{"compound": "reaction Ti(CH3CH(CH3)O)4* → Ti(CH3CH(CH3)O)3(CH3C(CH3)O)* + H* on Al-terminated Al3Ti(110) precovered with 5.9 CH3 per nm²", "system": "in-plane cell area 1.87 nm²", "method": "rev-vdW-DF2", "remark": "the barrier may be too low, as DFT didn't follow the whole path", "breaking C-H bond distance at the TS [Å]": 1.93, "imaginary frequency of the transition state (magnitude, rigid slab) [1/cm]": 420, "change in forward activation energy on including zero-point energy [eV]": -0.08}
{"compound": "thermal atomic layer deposition of molybdenum on Mo(110) from bis(cyclopentadienyl)molybdenum dihydride followed by NH3 and then H2", "system": "doses: 10 Pa for 2 s then 100 Pa for 10 s then 100 Pa for 10 s, with 5 s purges", "method": "a mean-field microkinetic model on r²SCAN+rVV10//rev-vdW-DF2 (worse than guessing on published processes)", "remark": "this model missed its lab check; the model has no sink for the precursor's carbon, so any that stays limits growth; no growth of Mo, with solid MoC favoured; that may be false, as this functional puts deposition too far uphill", "net Mo atom uptake per ALD cycle at 400 °C [atoms/nm²]": 0.045}
{"compound": "bare amorphous InGaZnO4", "system": "etch step *In + *OH + HBr(g) → *In-Br + H2O(g) (HBr turning OH into H2O, with its Br going to In; once the site has reacted with 1 HBr), 1.16 nm² cell", "method": "r²SCAN+rVV10", "remark": "one patch of a glass that a learned potential made; the reference surface relaxed to a lower form", "ZPE correction to the activation energy from the adsorbed state [eV]": -0.04, "ΔZPE of the transition state relative to the separated reactants [eV]": -0.01, "zero-point correction to the adsorption energy before reaction [eV]": 0.03}
{"compound": "a-SiO2 with 4.1 OH/nm²", "system": "reaction O-H* + O-SiCl3* → (O)2SiCl2* + HCl (later ligand exchange; following O-H* + SiCl4 → O-SiCl3* + HCl; the grafted Si is bonded to one O of the surface), A = 1.45 nm² per surface cell", "method": "transition-state theory on rev-vdW-DF2//r²SCAN+rVV10", "remark": "r2SCAN+rVV10 missed its lab check on barriers; one patch of a glass that a learned potential made", "log10 of the rate coefficient for crossing the barrier, in s⁻¹, at 100 °C": -1.8, "log10 of the rate coefficient for crossing the barrier, in s⁻¹, at 200 °C": 0.9, "log10 of the rate coefficient for crossing the barrier, in s⁻¹, at 300 °C": 2.7, "log10 of the rate coefficient for crossing the barrier, in s⁻¹, at 400 °C": 3.9}
{"compound": "hydroxylated m-HfO2(-111) slab with 2.3 singly coordinated and 2.3 bridge-bonded OH groups per nm² of surface", "system": "C atom (bonded to H and 2 C; one of 5 alike) of intact adsorbed SiPh(OMe)3, surface concentration Γ = 0.76 nm⁻²", "method": "PBEsol ΔSCF on r²SCAN+rVV10 geometries", "remark": "not checked against measurements", "core-level C 1s binding-energy shift (relative to C bonded to H and 2 C in gaseous SiPh(OMe)3, 1.39 and 1.39 Å from its heavy neighbours) [eV]": -0.82}
{"compound": "the gas-phase reaction Rh(allyl)(C2H4)2 + H2 → RhH(C2H4)2 + propene", "method": "ωB97M-V//PBE0-D3(BJ)", "remark": "not checked against measurements", "enthalpy of reaction at 298 K [kJ/mol]": 66.0, "Gibbs energy change on reaction at 298 K and 1 bar [kJ/mol]": 44, "Gibbs energy change on reaction at 500 K and 1 bar [kJ/mol]": 30, "Gibbs energy change on reaction at 700 K and 1 bar [kJ/mol]": 18}
{"compound": "AgPt5Si", "space_group": "P4/mmm, tetragonal", "system": "r2SCAN-optimized geometry", "method": "r²SCAN with spin–orbit coupling", "ballistic conductance per unit area across the (001) plane [×10¹⁵ S/m²]": 0.542, "ballistic conductance per unit area across the (100) plane [×10¹⁵ S/m²]": 0.691, "ballistic conductance per unit area across the (110) plane [×10¹⁵ S/m²]": 0.684, "ballistic conductance per unit area across the (101) plane [×10¹⁵ S/m²]": 0.687, "ballistic conductance per unit area across the (111) plane [×10¹⁵ S/m²]": 0.668}
{"compound": "HfSiO4 glass", "system": "reaction Hf-O + NH3 → Hf-NH2 + H-O of one molecule with one Hf-O bond, attack on the Hf of an HfO6 unit at one 1.93 Å bond chosen for a low saddle point, leaving O shared by 2 Hf with a bridging angle of 144°", "method": "r²SCAN on r²SCAN+rVV10 geometries", "remark": "the same calculation in r2SCAN+rVV10 missed its lab check on reaction energies; a learned potential made the glass; other bonds change too; the search is unsure in glasses with a metal; the attacked bond doesn't fully break", "reaction energy relative to the gas-phase molecule and the pristine glass (negative = exothermic) [eV]": -0.64}